According to PET-OMAD-S (machine-learned potential), Pb₄SSe₂Te (R3m, no. 160) (remark: without LO-TO splitting) has a highest optical phonon frequency at Γ of 186 cm-1.